## Cd2SnSiP4 (I-4), tin vacancy defect (VSn)
r2SCAN with HSE06 band edges results
remark: further charges may be stable
(3-/4-) charge transition level above the VBM: 1.68 eV
(3-/4-) charge transition level below the CBM: 0.28 eV

## Ga4As3P (P-43m), oxygen-on-phosphorus substitution (OP)
DD-RSH-CAM results
(+/-) charge transition level above the VBM: 1.16 eV
(+/-) charge transition level below the CBM: 0.65 eV

## Mg2Ga2SeS4 (P-3m1), selenium vacancy defect (VSe)
DD-RSH-CAM results
remark: further charges may be stable
(2+/+) charge transition level above the VBM: 1.73 eV
(2+/+) charge transition level below the CBM: 0.14 eV
(+/0) charge transition level above the VBM: 1.83 eV
(+/0) charge transition level below the CBM: 0.03 eV

## beta-Si3N4, carbon-on-silicon substitution paired with a carbon-on-silicon substitution (CSi–CSi)
PBE0 results
(+/0) charge transition level above the VBM: 1.70 eV
(0/2-) charge transition level above the VBM: 3.58 eV